Q: What does r²SCAN give for the (110) surface of Pt4NiAg (P4/mmm) (7.8 Å film)?
A: The N(E) within ~0.2 eV of EF is 0.966 states/eV per atom, the DOS spin polarization near EF is -30.96 % and the largest local magnetic moment (spin contribution) is 1.039 Bohr magnetons.

Task: estimate the r²SCAN result for the calcium manganese antimonide CaMnSb2 (P4/nmm, No. 129) (remark: not the ground state).
Answer: N(E) within ~0.2 eV of EF 0.474 states/eV per atom, DOS spin polarization near EF 2.59 % and largest local magnetic moment (spin contribution) 3.734 Bohr magnetons

Q: What does HSE06 give for the (11-20) surface of VHf2TaC4 (R-3m) (6.3 Å film)?
A: The N(E) within ~0.2 eV of EF is 0.242 states/eV per atom.

Task: estimate the PBEsol result for a (11-20)-oriented surface of hafnium tantalum niobium nitride HfTa2NbN4 (P3m1, No. 156) (7.5-Å-thick slab).
Answer: N(E) within ~0.2 eV of EF 0.608 states/eV per atom